InAl4P4As (space group R3m) | PET-OMAD-S+D3(BJ) (machine-learned potential) | G_H: 37.10 GPa | aggregate Young's modulus Y (VRH): 96.42 GPa | elastic stiffness c11: 137.6 GPa | elastic stiffness c12: 55.65 GPa | elastic stiffness c13: 46.56 GPa | elastic stiffness c33: 148.9 GPa
Bi3SbGe2O10 (space group P1) | MACE-MPA-0+D3(BJ) (machine-learned potential) | G_H: 40.24 GPa | aggregate Young's modulus Y (VRH): 99.40 GPa | max. Γ phonon freq. (computed cell): 762.1 1/cm | ΔE_mix vs. Cmc21 Bi2GeO5 and Cmc21 Sb2GeO5: -3.895 meV atom⁻¹ | VRH Poisson's ratio: 0.235 | aggregate compressional wave velocity V_P: 3.943 km s⁻¹
CdHgZn3Te5 (space group R3m) | PET-OMat-S (machine-learned potential) | G_H: 17.18 GPa | aggregate Young's modulus Y (VRH): 44.75 GPa | elastic stiffness c11: 63.04 GPa | elastic stiffness c12: 25.10 GPa | elastic stiffness c13: 22.60 GPa | elastic stiffness c33: 73.84 GPa
Hf3Ni2Si3Ge (space group Cm) | PET-OMat-S (machine-learned potential) | G_H: 79.21 GPa | aggregate Young's modulus Y (VRH): 203.9 GPa | max. Γ phonon freq. (computed cell): 459.2 1/cm | ΔE_mix vs. C2/m Hf3Ni2Si4 and C2/m Hf3Ni2Ge4: -1.160 meV atom⁻¹ | VRH Poisson's ratio: 0.287 | aggregate compressional wave velocity V_P: 5.221 km s⁻¹
Ba6Au2Al (space group Fmmm) | PET-OMAD-S (machine-learned potential) | G_H: 10.69 GPa | aggregate Young's modulus Y (VRH): 26.44 GPa | VRH Poisson's ratio: 0.237 | aggregate compressional wave velocity V_P: 2.333 km s⁻¹ | transverse acoustic velocity v_T in polycrystalline form: 1.369 km s⁻¹ | Θ_D (elastic): 131.8 K
Rb2MgFeH6 (space group P-3m1) | HSE06 | G_H: 14.26 GPa | aggregate Young's modulus Y (VRH): 35.42 GPa | elastic stiffness c11: 39.58 GPa | elastic stiffness c12: 13.40 GPa | elastic stiffness c13: -0.89 GPa | elastic stiffness c33: 117.1 GPa
Ag6AsPSe8 (space group Pm) | PET-MAD-S 1.6 (machine-learned potential) | G_H: 12.31 GPa | aggregate Young's modulus Y (VRH): 33.46 GPa | max. Γ phonon freq. (computed cell): 390.0 1/cm | ΔE_mix vs. Pmn21 Ag3PSe4 and Pmn21 Ag3AsSe4: 1.398 meV atom⁻¹ | VRH Poisson's ratio: 0.359 | aggregate compressional wave velocity V_P: 3.104 km s⁻¹
CaCu4Zn2 (space group I4/mmm) | PET-OMat-S (machine-learned potential) | G_H: 30.07 GPa | aggregate Young's modulus Y (VRH): 80.66 GPa | elastic stiffness c11: 125.1 GPa | elastic stiffness c12: 78.86 GPa | elastic stiffness c13: 48.57 GPa | elastic stiffness c33: 159.0 GPa